Computed values

Cr₂Zn intermetallic (I4/mmm) (in the unit cell of Cr₂Al) was studied in hybrid DFT (HSE06), where its DOS within ~0.2 eV of EF equals 0.404 states/eV per atom and its average electron speed at the Fermi level equals 3.611 10⁵ m/s.